First-principles data

formula; space group; system; observed; theory; remark; result
tetragonal FeGa₃; P4₂/mnm; +2.4% biaxial strain in the (001) plane, other dimensions held; -; r2SCAN; doubtful; orientationally averaged effective hole mass (harmonic average) 1.605 m₀
rhombohedral ScGaO₃; R3c; -; -; MACE-MPA-0 (machine-learned potential); -; enthalpy of formation -2.80 eV atom⁻¹
trigonal In₅GaSb₆; P3m1; -; -; PET-OMat-S (machine-learned potential); -; bulk modulus K 39 GPa
monoclinic Sc₂InAlGaN₅; Cm; +3% biaxial strain in the (001) plane; -; PBE; -; "maximum distance from Ga to its first-shell neighbors 2.193 Å; (001) out-of-plane strain -2.411 %"
orthorhombic ordered Hf₀.₅Zr₀.₅O₂; Pmmn; -3% biaxial strain in the (001) plane, other dimensions held; -; PBEsol; -; calculated band-gap energy 4.24 eV
hexagonal RbAlSiO₄; P6₃; -; -; HSE06@PBE; -; calculated band-gap energy 6.40 eV
LiAg2Ge; Fm-3m; -; -; PBE; without LO-TO splitting; highest-frequency Γ mode without LO–TO splitting 297 cm⁻¹
hexagonal VNbTe₄; P6̄m2; -; -; PBE+D3(BJ); -; net magnetization 0.13 μB per atom
Cd2ZnS3; I-4m2; +3% uniaxial strain along [100]; -; HSE06@PBE; -; calculated minimum direct band gap 2.197 eV
cubic InF₃; Pm3̄m; -1.2% biaxial strain in the (001) plane; unstrained InF3 (R-3c): band gap = 8.2 eV; HSE06@PBE; -; calculated minimum direct band gap 6.926 eV
Sr2HfZrO6; Fm-3m; -; -; HSE06; -; calculated band-gap energy 5.09 eV
trigonal HgZn₅Se₃Te₃; P3m1; -; -; PET-OMAD-S+D3(BJ) (machine-learned potential); -; enthalpy of formation -0.36 eV atom⁻¹